Simulation summary

When orthorhombic Ta2V (Cmcm) is calculated with r2SCAN meta-GGA, the Ta 5d PDOS at EF (states/eV/Ta atom) is 0.33 and the V 3d PDOS at EF (states/eV/V atom) is 0.63.
We ran r2SCAN meta-GGA on trigonal Yb3Rh2H12 (P-3m1) and found that its electric field gradient Vzz at Rh is 0.53 ×10²¹ V/m² and its ηQ(Rh) is 0.00.
We ran r2SCAN meta-GGA on tetragonal Hf4Ir5Zn (P4/mmm) and found that its ħω_p is 5.11 eV, its rms Fermi velocity ⟨v_F²⟩^(1/2) is 5.68 ×10⁵ m/s, its electrical resistivity times electron MFP is 11.1 ×10⁻¹⁶ Ω m², its minimum plasma frequency is 1.18 eV, its ωp,max is 6.21 eV and its resistivity scaling figure of merit ρλ for the best axis is 7.59 ×10⁻¹⁶ Ω m².
When monoclinic RbUOBr4 (C2/m) is calculated with r2SCAN+rVV10 shifted to the HSE06 gap, the n (E ∥ b, λ = 589 nm) is 1.85, the refractive index at 589 nm for light polarized almost perpendicular to the bc plane is 1.97 and the refractive index at 9° from [001] at a wavelength of 589 nm is 2.01.
When Fe2Mo3O12 (P-1) is calculated with r2SCAN+U, the band gap pressure coefficient is 1.3 meV/GPa, the calculated band-gap deformation potential dE_g/d ln V is -0.05 eV, the calculated derivative of the smallest direct gap with respect to ln V is -0.07 eV, the d(log moment)/d(log volume) is 0.06 and the bulk modulus B is 42.2 GPa.
We ran r2SCAN+rVV10 on monoclinic Sr2GaSbAs (P2_1/m) and found that its mean Bader charge on strontium atoms is 1.41 e, its mean Bader charge on gallium atoms is -0.15 e, its mean Bader charge on antimony atoms is -1.12 e and its mean Bader charge on arsenic atoms is -1.54 e.
When monoclinic Hf2Co3Zn2 (C2/m) is calculated with r2SCAN meta-GGA, the density of states at the Fermi level with spin-orbit coupling is 0.24 per eV per atom and the spin-orbit-corrected cohesive energy E_coh is 4.37 eV per atom.
We ran r2SCAN+rVV10 on K6SnI8 (Fm-3m) and found that its average volume per atom is 45.0 Å³ per atom.
When monoclinic CaTiGeO5 (C2/c) is calculated with r2SCAN shifted to the HSE06 gap, the photon energy at which the direct absorption coefficient reaches 1 μm⁻¹ is 4.56 eV, the calculated excess of the optical onset over the energy gap is 0.08 eV, the photon energy at which the direct absorption coefficient reaches 10 μm⁻¹ is 4.89 eV, the direct absorption coefficient at 589 nm is 0.00 per μm and the η_max of an ideal 0.5 μm thick solar cell (direct transitions only) is 0.0 %.
When tetragonal Ni8In2Se (P4/mmm) is calculated with r2SCAN meta-GGA (remark: metallic, and in good metals electrons carry most of the heat), the Pugh's ratio B/G is 2.57, the longitudinal acoustic velocity is 5.30 km/s, the transverse speed of sound is 2.68 km/s, the Debye sound velocity vD is 3.00 km/s, the θ_Debye is 382 K and the glass limit of κ_lat is 1.1 W/(m·K).
When rhombohedral rubidium hexafluorobromate(V) (R-3m) is calculated with r2SCAN meta-GGA, the mh* (ab plane) is 9.7 m0 and the effective hole mass along the crystallographic c axis is 3.6 m0.
We ran r2SCAN meta-GGA on monoclinic Tl2Lu3Cu5S8 (Cm) and found that its mean Bader charge on thallium atoms is 0.63 e, its mean Bader charge on lutetium atoms is 1.95 e, its mean Bader charge on copper atoms is 0.46 e and its mean Bader charge on sulfur atoms is -1.18 e.